DFT results

With PET-OMat-S (machine-learned potential), we obtain for OsFeMn₂Si₈ [I4/mmm] (remark: doubtful: the cell and its end members may not have kept one structure) an energy of mixing ΔE_mix (reference states: MnFeSi₄ and MnOsSi₄, both in space group P4/mmm) of 16.30 meV per atom.